Simulation summary

## Mn in place of one Ru atom 0.3 Å below the Ru(10-11) surface
RPBE on rescaled rev-vdW-DF2 geometries results
remark: the same calculation in rev-vdW-DF2 missed its lab check on pure metals
substitution energy (Mn taken from a free Mn atom, Ru returned to solid Ru): -3.47 eV
segregation energy (from the like site 4.4 Å deep, negative if this site is favored): -0.25 eV